First-principles data

HSE06+D3 predicts that SnGeSSe$_3$ in #11 (ε$_{biax}$ = +1.5% in the (100) plane) has a mean atomic volume of 24.7 Å^3/atom.
DFT-HSE06 predicts that Sn$_2$CoMn$_3$V$_2$ in #160 (remark: doubtful: it includes the strain energy of another functional's geometry) has a formation energy per atom of 0.54 eV atom⁻¹.
DFT-PBEsol gives CsCl-type SrSe in Pm-3m a directional harmonic mean hole mass ⟨1/m$_h$*⟩⁻¹ of 0.324 m₀.
r2SCANh gives C$_6$H$_6$S$_6$ in #14 ([010] axis strained by +2.4%, remaining dimensions unchanged) (remark: doubtful: a control may not isolate what it is meant to, or may not be quite as described) a calculated smallest valence-to-conduction band gap at the same k-point of 3.392 eV.
PET-OMat-S (machine-learned potential) predicts that RuMo$_2$Te$_4$ in #2 (remark: without LO-TO splitting) has a highest optical phonon frequency at Γ of 276 cm⁻¹.
DFT-r2SCAN predicts that Cd$_2$Mg$_2$CsAs$_3$ in #47 has a K$_0$ of 30 GPa.
DFT-r2SCAN predicts that Co4Ni3Ga in I4/mmm has a N(E) within ~0.2 eV of E$_F$ of 0.815 states/eV per atom, a spin polarisation in the vicinity of the Fermi level of -62.48 % and a largest local magnetic moment (spin contribution) of 1.829 μB.
DFT-r2SCAN predicts that InPd$_6$La$_2$ in #164 has a formation energy per atom of -0.79 eV atom⁻¹.
DFT-PBEsol predicts that Pt$_7$Y in #225 (remark: doubtful) has a N(E) within ~0.2 eV of E$_F$ of 0.996 states/eV per atom.
DFT-HSE06 predicts that Np$_2$Te$_5$ in #137 (+1% [110] uniaxial strain) has a N(E) within ~0.4 eV of E$_F$ of 0.536 states/eV per atom, a spin polarisation in the vicinity of the Fermi level of 46.95 % and a largest local magnetic moment (spin contribution) of 3.717 μB.
DFT-HSE06 gives PdSrBr$_6$ in #148 (-1% [1-100] uniaxial strain) a calculated E$_{gap}$ of 1.85 eV.
DFT-PBEsol gives InSiO$_3$ in #162 (-3% [1-100] uniaxial strain) a calculated E$_{gap}$ of 1.90 eV.
r2SCAN+D3(BJ) gives Mo$_3$SnSSe$_7$ in #6 (using the VMo$_3$SSe$_7$ cell parameters) a N(E) within ~0.4 eV of E$_F$ of 0.196 states/eV per atom.
MACE-MPA-0 (machine-learned potential) gives Ni$_4$Fe$_3$ in #146 a K$_0$ of 176 GPa.
DFT-PBEsol gives B2 RhFe in Pm-3m an elastic Debye temperature θ$_D$ of 414.0 K.
OFR2 gives Mg3Se2Te in P3m1 an electron effective mass m* of 0.21 m₀.
DFT-r2SCAN gives SnAgZr$_6$ in #200 a ν$_H$ of 0.269, a longitudinal acoustic velocity (polycrystalline average) of 4.984 km s⁻¹, a polycrystalline transverse sound velocity of 2.804 km s⁻¹ and an elastic Debye temperature θ$_D$ of 332.5 K.
PET-OMat-S (machine-learned potential) predicts that Mg$_5$Ti$_3$ in #47 has a K$_0$ of 55 GPa.
DFT-r2SCAN gives Mn$_4$YBaP$_4$ in #123 (under an applied pressure of 6 GPa) (remark: doubtful) a M$_{orb}$ for the most magnetic atomic species of 0.023 μB.
HSE06+D3(BJ) predicts that C14H10N2 in P21/c (at 1 GPa) has a calculated E$_{gap}$ of 3.33 eV.
PET-OMat-S+D3(BJ) (machine-learned potential) predicts that Hg$_2$Cd$_2$MgSe$_5$ in #160 has a Voigt–Reuss–Hill shear modulus of 13.85 GPa, a Hill-averaged Young's modulus of 37.92 GPa, a stiffness matrix element C11 of 72.10 GPa, a stiffness matrix element C12 of 39.06 GPa, a stiffness matrix element C13 of 34.06 GPa and a stiffness matrix element C33 of 74.30 GPa.
DFT-HSE06 gives GaZnCo$_4$N$_2$ in #187 a mean atomic volume of 10.0 Å^3/atom.
PBEsol+SOC predicts that Sc4ZrTaCo6 in I4/mmm has a calculated E$_{gap}$ of 0.00 eV.
SevenNet-0 (machine-learned potential) gives ZnPb$_2$S$_3$ in #38 a mean atomic volume of 25.2 Å^3/atom.
DFT-PBEsol predicts that Zn3SSeTe in Imm2 has an a-axis length of 4.036 Å, a b lattice parameter of 4.038 Å, a cell length c of 16.96 Å, a mass density of 5.224 g cm⁻³ and an average distance from each atom to its closest neighbor of 2.431 Å.
DFT-PBEsol predicts that double perovskite AgCs$_2$AsCl$_6$ has a static ε$_r$ of 13.2.
DFT (LDA) predicts that AlCo$_2$Nb$_2$ in #71 has a N(E) within ~0.2 eV of E$_F$ of 1.021 states/eV per atom.
DFT-r2SCAN gives VTaSi in #189 a mean atomic volume of 14.7 Å^3/atom.
DFT-r2SCAN predicts that trigonal BaNiO2 in P3121 (↑↑↓) has a total magnetic moment per atom of 0.33 μB/atom.
SevenNet-l3i5 (machine-learned potential) predicts that SrCaCuN in Cmcm (remark: without LO-TO splitting) has a highest optical phonon frequency at Γ of 365 cm⁻¹.
MS2 predicts that MoWNbTa in #216 (+2.25% [001] uniaxial strain) has a mean atomic volume of 16.7 Å^3/atom.
r2SCAN+D3(BJ) predicts that ReWS$_4$ in #187 has a formation energy per atom of -0.68 eV atom⁻¹.